First-principles data

Cs3Rb2LiSb2 (space group R-3m)
functional: SevenNet-0+D3(BJ) (machine-learned potential)
volume: 44.2 Å^3/atom

monoclinic BaAuSi₂P₃ (space group P2₁/m, monoclinic)
functional: r2SCAN
volume: 23.6 Å^3/atom